Simulation summary

Co2F7 (space group P1) | r2SCANh | atomic volume: 12 A^3/atom
AlCrO3(AsO4) (space group P1) | r²SCAN | atomic volume: 12 A^3/atom
Pb2Cl3F (space group Cc) | HSE06 | atomic volume: 28 A^3/atom
Na14Bi5 (space group I-4) | r²SCAN | atomic volume: 29 A^3/atom
AgZn2InS4 (space group I-4) | r2SCAN+rVV10 | atomic volume: 22 A^3/atom
Na3Fe4O8 (space group C2/m) | r²SCAN | atomic volume: 11 A^3/atom
CeMg5As4 (space group C2/m) | PBE | atomic volume: 23 A^3/atom
Ca2PdN2 (space group Immm) | HSEsol | atomic volume: 13 A^3/atom
PmRh6BBi (space group F-43m) | r²SCAN | atomic volume: 15 A^3/atom
Mg16TiAl12 (space group I-43m) | r²SCAN | atomic volume: 19 A^3/atom
MgFeMo2O8 (space group P1) | r2SCAN+U | atomic volume: 13 A^3/atom
Li3SbS3 (lithium thioantimonite) (space group R3c) | PBE | atomic volume: 20 A^3/atom
half-Heusler LiCdAs (space group F-43m), no spin | r²SCAN | atomic volume: 21 A^3/atom
TmP5 (space group P21/m) | r²SCAN | atomic volume: 20 A^3/atom
LiBe3CrS5 (space group P3m1) | PBE | atomic volume: 15 A^3/atom
PtCuGa (space group Pnma) | r²SCAN | atomic volume: 14 A^3/atom